DFT results

compound	symmetry	method	remark	E_f [eV/atom]
ordered Hg0.75Zn0.25	No. 221	r2SCAN	doubtful: it includes the strain energy of another functional's geometry	0.2
ordered CdHf0.5Zr0.5O3	No. 146	MACE-MPA-0 (machine-learned potential)	-	-2.6
ordered SnMoS3.5Se0.5	No. 6	LDA	doubtful: it includes the strain energy of another functional's geometry	-0.5
RuWO5	No. 38	PBEsol	-	-1.6